{"compound": "PbHg2O4", "space_group": "C2/m", "method": "HSE06 hybrid DFT", "ΔE_rxn for sulfiding with H2S [eV per H₂S]": -8.49}